Calculated properties

Calculations on a surface Al atom (bonded to 3 O, and to F of the adsorbate; 0.2 Å above the adsorbate-free surface's top heavy atom) beside intact adsorbed CH3F on pristine α-Al2O3(0001) (surface coverage 0.73 nm⁻²) with HSE06 ΔSCF on r2SCAN+rVV10 geometries (remark: its lab check passed, but had no case like this) yield an Al 2p3/2 BE shift from the substrate signal of 0.28 eV.
With r2SCAN ΔSCF on r2SCAN+rVV10 geometries, we obtain for an Al atom (bonded to 3 C, and to N of the surface) of intact adsorbed AlEt3 on clean β-Si3N4(0001) surface (surface coverage 0.67 nm⁻²) (remark: not checked against measurements; the surface is metastable, as it has a lower form; at best metastable, as a reacted form is lower) an Al 2p3/2 core-level shift relative to Al bonded to 3 C in gas-phase AlEt3 of 0.49 eV, an initial-state part of the Al 2p3/2 shift (relative to Al bonded to 3 C in gaseous AlEt3) of 1.87 eV and a final-state (screening) part of the Al 2p3/2 shift (relative to Al bonded to 3 C in gaseous AlEt3) of -1.38 eV.
Calculations on an Al atom (bonded to 2 C, and to N of the surface) of intact adsorbed AlEt3 on pristine AlN (10-10) facet (surface coverage 1.08 nm⁻²) with PBEsol ΔSCF on r2SCAN+rVV10 geometries (remark: not checked against measurements; partly dissociated, with a bond stretched by over 18%; at best metastable, as a reacted form is lower) yield an Al 2p3/2 core-level shift relative to Al bonded to 3 C in gas-phase AlEt3 of -0.80 eV.
With PBEsol ΔSCF on r2SCAN+rVV10 geometries, we obtain for an Al atom (bonded to 3 C, and to Ge of the surface) of intact adsorbed AlEt3 on bare Ge(100), with buckled dimers (p(2×2)) (coverage 0.78 per nm²) (remark: not checked against measurements; at best metastable, as a reacted form is lower) an Al 2p3/2 core-level shift relative to Al bonded to 3 C in gas-phase AlEt3 of -2.54 eV.